1. amorphous In-Ga-Zn oxide (In:Ga:Zn = 1:3:6), O atom (neighbours Ga at 1.92 Å (which has 4 O), Zn at 1.96 Å (4 O), In at 2.09 Å (5 O); 1.95 Å from the defect) at an O vacancy (charge +1; the missing O was bonded to 1 In, 2 Ga and 1 Zn; nearest metals Ga at 1.7 Å, Zn at 1.9 Å, In at 2.5 Å, Ga at 2.7 Å and Ga at 3.0 Å): HSE06 on r2SCAN geometries (remark: not checked against measurements; a learned potential made the glass; it may ionize in a larger cell; this form is never the stable one in HSE06) isotropic ¹⁷O hyperfine coupling -115 MHz, principal ¹⁷O hyperfine value (smallest in size) -107 MHz, principal ¹⁷O hyperfine value (middle in size) -108 MHz, principal ¹⁷O hyperfine value (largest in size) -131 MHz
2. (OH + H)/Ge(100)-(2×1) with one pair on every dimer and all pairs oriented alike along the row, band of the umbrella of CH3 bonded to N (6 modes per cell) at the reacting site after the step O-H* + Hf(NMe2)4 → O-Hf(NMe2)3* + HNMe2, 1.3 nm² surface cell: rev-vdW-DF2 (remark: not checked against measurements; the product may have lower forms) infrared intensity (per cell, field normal to the surface) 2.1 km/mol
3. elementary step CH3NCH2* + * → CH3NCH* + H* on NbSi2(10-12) with Si termination: r2SCAN+rVV10//rev-vdW-DF2 (remark: the same calculation in rev-vdW-DF2 missed its lab check) activation barrier from the adsorbed reactant 0.64 eV, energy of the transition state relative to the gas-phase reactant -1.33 eV
4. amorphous In-Ga-Zn-O (In:Ga:Zn = 4:2:3), Ga atom (bonded to 4 O; 2.82 Å from the defect) at an O vacancy holding two H (charge +2; as one H on metal and a hydroxyl; the missing O was bonded to 2 In and 2 Ga; nearest metals Ga at 1.8 Å, Ga at 2.2 Å, In at 2.4 Å, In at 2.5 Å and Zn at 3.5 Å): r2SCAN (remark: not checked against measurements; a learned potential made the glass; without the cell's charged background, about 0.2 eV higher per unit of positive charge; with the core hole its sign may differ) initial-state Ga 1s binding-energy shift (relative to its element's mean in the defect-free film) 0.09 eV, initial-state Ga 1s binding-energy shift (relative to the same atom without the defect) 0.21 eV
5. clean (110) surface of AlAs, reaction N (adatom) + As (top layer) → N (top layer) + As (adatom) (an adatom's exchange into the top layer), 1.36 nm² supercell: r2SCAN+rVV10 (remark: not checked against measurements; a lower path may exist) activation barrier 0.26 eV, reverse barrier 1.47 eV
6. Al3Ti (I4/mmm), V_Al-V_Ti divacancy, D0_22 structure: r2SCAN (remark: not checked against measurements; uses lower magnetic states in which it wasn't relaxed) migration volume (in the basal plane) 1.3 Å³, Vineyard attempt frequency (in the basal plane) 20 THz, magnitude of the saddle's imaginary frequency (in the basal plane) 3.5 THz
7. the reaction MoH2Cp2* + H* → MoH2(Cp)* + CpH* on Mo(110) precovered with 11.4 H per nm², 1.75 nm² cell: harmonic transition-state theory on optB88-vdW//rev-vdW-DF2 (remark: the same calculation in rev-vdW-DF2 missed its lab check on clean surfaces' barriers; an adsorbed state may be short-lived; the barrier may be far too high, as the path may not begin at the reactant's lowest pose; the barrier may be too low, as DFT didn't follow the whole path; DFT didn't follow the whole path; may be too fast, as any rise to the separated fragments isn't counted) log10 of the forward rate constant in s⁻¹ (200 °C, per site at unit coverages) -5.3, log10 of the forward rate constant in s⁻¹ (300 °C, per site at unit coverages) -2.1, log10 of the forward rate constant in s⁻¹ (400 °C, per site at unit coverages) 0.2
8. amorphous InZnO_x (In/Zn = 1/3), O atom (bonded to 3 Zn; 2.97 Å from the defect) at an O vacancy holding one H (charge +1; as H on metal; the missing O was bonded to 4 Zn; nearest metals Zn at 1.7 Å, Zn at 2.0 Å, Zn at 2.4 Å, Zn at 2.6 Å and Zn at 3.4 Å): LAK on r2SCAN geometries (remark: such values missed their lab check; a learned potential made the glass; includes a lasting rearrangement of the glass) quadrupole coupling C_Q of ¹⁷O -2.76 MHz
9. InGaZnO4 (P2/m), O_i–H_i complex, ordered cations, ground-state configuration in each charge state: HSE06 (remark: the pair may not be bound; not checked against measurements) transition level above valence band (+2/+1) 0.53 eV, pressure coefficient of the transition level's height above the valence band (+2/+1) -45 meV/GPa, pressure coefficient of the transition level's depth below the conduction band (+2/+1) 68 meV/GPa
10. O-site N in amorphous In-Zn mixed oxide ([In]:[Zn] = 5:1), O site, d(O–Zn) = 1.97, 2.01 Å and d(O–In) = 2.16, 2.18 Å in the pristine structure: DD-PBE0 (remark: a learned potential made the glass; not checked against measurements, and a related check on crystals missed; a single hole may be bound too weakly; one site in one model) effective correlation energy U -0.44 eV
11. elementary step SiBrI3* + * → SiI3* + Br* on Mo3Si(110) with Si termination: RPBE//rev-vdW-DF2 (remark: not checked against measurements) reaction energy (each species adsorbed separately) -0.47 eV
12. SrAu3Al2 (Pnma), relaxed using the r2SCAN functional, b the shortest axis and a the longest: r2SCAN + spin-orbit coupling mean Fermi velocity 4.30 ×10⁵ m/s
13. the aqueous cleavage of the Si-Cl bond of Si(SiH3)3-Cl (a cluster model of silicon after a halogen's etch) by acid hydrolysis with H3O⁺, 3 further explicit waters, etchant at 1 mol/L, associative path: ωB97M-V/C-PCM//B3LYP-D4 (remark: this method missed its lab check; in ωB97M-V/SMD it lies below a neighboring minimum, so is no barrier from that side; probably too high, as the hydronium must stay beside the bond) Gibbs energy of the first transition state relative to the separated reactants (Si-O forms, 25 °C) 68.7 kJ/mol
14. clean (001)-oriented C54 TiSi2 surface, surface Ti atom (bonded to H and 8 Si, and to S of the adsorbate; level with the adsorbate-free surface's top heavy atom) beside reacted H2S (split into SH (on Si and Ti) and H (on Si and Ti)), 0.64 nm⁻² coverage: PBEsol ΔSCF on r2SCAN+rVV10 geometries (remark: its lab check passed, but had no case like this; the thin slab distorts; the surface is metastable, as it has a lower form; other products may be lower) core-level Ti 2p3/2 binding-energy shift (relative to the substrate's own line) 0.57 eV
15. the aqueous cleavage of the Si-Si bond of Si(SiH3)(OH)2-SiH3 (a cluster model of silicon) by HCl, 3 further explicit waters, etchant at 1 mol/L, its parts already together, direct path with no adduct: ωB97M-V/SMD//B3LYP-D4 (remark: this method missed its lab check) electronic energy of the reactant complex relative to the separated reactants -47.2 kJ/mol, electronic energy of the transition state relative to the separated reactants (Si-Cl forms, Si-Si breaks and 3 H transfers) 59.5 kJ/mol, electronic energy of the product complex relative to the separated reactants -118.5 kJ/mol
16. Gd-substituted Al0.83Sc0.17N in the rocksalt structure (Gd cation-site fraction 2.08%), relaxed lattice parameters and positions (zero stress), one Al39Sc8GdN48 SQS, no configurational averaging: r2SCAN+rVV10 volume per cation site 17.94 Å³